Ta2PtAl (P4mm); r2SCAN meta-GGA; principal EFG component Vzz at the Pt site: 1.03 ×10²¹ V/m²; asymmetry parameter of the electric field gradient at Pt: 0.00
monoclinic Cu2NiSr8 (C2/m); r²SCAN+rVV10; principal EFG component Vzz at the Ni site: -1.05 ×10²¹ V/m²; asymmetry parameter of the electric field gradient at Ni: 0.05; absolute value of the nuclear quadrupole coupling constant of nickel: 4.11 MHz; highest ν_NQR(Ni): 2.06 MHz; principal EFG component Vzz at the Cu site: 2.29 ×10²¹ V/m²; asymmetry parameter of the electric field gradient at Cu: 0.95
tetragonal Ga4AuNi3La2 (P-4m2); r2SCAN meta-GGA; principal EFG component Vzz at the Au site: 5.03 ×10²¹ V/m²; asymmetry parameter of the electric field gradient at Au: 0.00
tetragonal AlInAu2Li4 (P-4m2); r2SCAN meta-GGA; principal EFG component Vzz at the Au site: 3.64 ×10²¹ V/m²; asymmetry parameter of the electric field gradient at Au: 0.78; absolute value of the nuclear quadrupole coupling constant of gold: 48.1 MHz; highest ν_NQR(Au): 26.4 MHz
Y2NiAuC (P4/mmm); r2SCAN meta-GGA; principal EFG component Vzz at the Au site: -6.40 ×10²¹ V/m²; asymmetry parameter of the electric field gradient at Au: 0.00; absolute value of the nuclear quadrupole coupling constant of gold: 84.7 MHz; highest ν_NQR(Au): 42.3 MHz
monoclinic Au2GeBr6 (C2/c); r²SCAN+rVV10; principal EFG component Vzz at the Au site: -26.5 ×10²¹ V/m²; asymmetry parameter of the electric field gradient at Au: 0.12; absolute value of the nuclear quadrupole coupling constant of gold: 351 MHz; highest ν_NQR(Au): 176 MHz
orthorhombic AlPt2Pd5 (Pbam); r2SCAN meta-GGA; principal EFG component Vzz at the Pt site: 2.40 ×10²¹ V/m²; asymmetry parameter of the electric field gradient at Pt: 0.05
hexagonal AuLa3GeS7 (P63); r2SCAN meta-GGA; principal EFG component Vzz at the Au site: 36.4 ×10²¹ V/m²; asymmetry parameter of the electric field gradient at Au: 0.00